DFT results

When hexagonal La7Y (P-6m2) is calculated with r²SCAN, the mean atomic volume is 38.0 Å^3/atom.